Simulation summary

gallium(III) nitride, vacancy–In defect pair ($\mathrm{V_{N}}$–$\mathrm{In_{Ga}}$), in its lowest form at each charge / DD-r2SCAN (remark: not checked against measurements) / lowest diagonal component of the elastic dipole tensor in its principal axes, for charge state +2 and a Fermi level at the valence band edge (positive if it swells the crystal): 9.6 eV / intermediate principal component of the defect elastic dipole in charge state +2, Fermi energy at the valence-band maximum, positive for a defect that expands the host: 13.9 eV / P$_{max}$(q = +2, E$_F$ = E$_{VBM}$), largest eigenvalue of the elastic dipole tensor (positive = expansion): 17.0 eV
α-cristobalite SiO$_2$(101) surface with 4.9 single silanol groups per nm², band of the O-H stretch of OH bonded to Si (2 modes per cell) at the reacting site after the step Ga-O-H* + HfCl4 → Ga-O-HfCl3* + HCl (earlier: GaMe3 binds at O-H and loses Me as CH4, then H2O replaces the grafted group's Me with OH, releasing CH4 (twice)), 1.6 nm² cell / r2SCAN+rVV10 (remark: the product may have lower forms) / average length of the stretching bonds: 0.962 Å / Cartesian force constant of the bonded pair projected onto the bond axis: 49.7 eV/Å²
HF$_2$⁻-induced cleavage of the Si-C bond of SiF$_3$-CH$_2$OH in water (cluster model of an as-deposited or plasma-treated low-k film), 3 further explicit waters, etchant at 1 mol/L, associative path / B3LYP-D4/C-PCM (remark: this method missed its lab check) / rise in G at 25 °C evaluated between the same two points as the ωB97M-V barrier: 123.3 kJ/mol
luzonite-type Ga$_3$AlAs$_4$, substitutional La on the Ga site, an ordered alloy, with the pure elements as reservoirs / rev-vdW-DF2 with HSE06 band edges (remark: not converged with the cell's size; not checked against measurements) / formation energy with the Fermi level at midgap: 0.44 eV / equilibrium charge state for a mid-gap Fermi level: 0.00 e